We ran r2SCAN+D4 on O<sub>7</sub>SeTe<sub>2</sub> (space group Pmn2<sub>1</sub>) and found that its area-normalized exfoliation energy is 40.3 meV Å⁻² and its exfoliation energy excluding the vdW contribution is 26.8 meV Å⁻².

We ran HSE06, of the electrons alone, at long wavelengths on BiB<sub>3</sub>O<sub>6</sub> (bismuth triborate) (space group C2) and found that its birefringence is 0.063 and its refractive index (RI) is 1.582.

When Lu2ReO4F5 (space group C2/c) is calculated with r2SCAN, the net magnetization is 0.00 μB/atom.

We ran PBEsol on GeO<sub>4</sub>Si (space group I-4) and found that its mass density is 2.96 g/cm3.

When barium bismuth niobium oxide (Ba<sub>2</sub>BiNbO<sub>6</sub>) (space group R-3) is calculated with r2SCAN+rVV10 (remark: without LO-TO splitting), the maximum zone-center phonon frequency (no LO-TO splitting) is 761 cm^-1.

We ran HSE06 on silver magnesium indium bromide (AgMgInBr<sub>6</sub>) (space group R3) and found that its computed min. direct gap is 3.20 eV.

When rubidium iron sulfide (RbFeS<sub>2</sub>) (space group C2/c) is calculated with r2SCAN+rVV10, the ΔE<sub>f</sub> is -1.05 eV/atom.

When ordered LiI0.5Br0.5 (space group R-3m, #166) is calculated with r2SCAN+D4, the lowest optical phonon frequency is 56 cm^-1, the highest Γ-point phonon frequency including LO–TO splitting is 332 cm^-1, the combined spectral width of the hyperbolic regions is 12 cm^-1 and the lowest IR-active phonon frequency is 56 cm^-1.

We ran r2SCAN on barium hafnium oxide (Ba<sub>2</sub>HfO<sub>4</sub>) (space group I4/mmm) and found that its average volume per atom is 16.7 Å^3/atom.

We ran r2SCAN+rVV10 on rubidium scandium chloride (RbScCl<sub>4</sub>) (space group Cmcm) and found that its average volume per atom is 29.2 Å^3/atom.

We ran HSE06 on K<sub>3</sub>VO<sub>4</sub> (potassium orthovanadate) (space group I-42m) and found that its computed E<sub>gap</sub> is 5.45 eV.

We ran r2SCAN on Ba6P2NCl3 (space group C2/m) and found that its computed Kane energy E<sub>P</sub> of the lowest direct interband transition is 0.41 eV.

When vanadium nickel antimonide (VNiSb) (space group P6<sub>3</sub>/mmc) is calculated with r2SCAN, the average C<sub>abs</sub>/V of a small sphere in water (λ = 700–1350 nm) is 5.8 μm² per μm³ and the average C<sub>abs</sub>/V of a small sphere in water (λ = 400–700 nm) is 14.7 μm² per μm³.

We ran rev-vdW-DF2 on SrZnN (space group P4/nmm) and found that its net magnetization is 0.00 μB/atom.

We ran r2SCAN+rVV10 on BeP<sub>2</sub>Se<sub>6</sub>Zn (space group R3) and found that its average electron effective mass is 0.30 m_e.

When ruthenium rhodium antimonide (RuRhSb<sub>2</sub>) (space group Pmc2<sub>1</sub>) (element: Sb) is calculated with r2SCAN, harmonic, the RMS displacement of Sb along one axis at 298 K (r2SCAN) is 0.065 Å.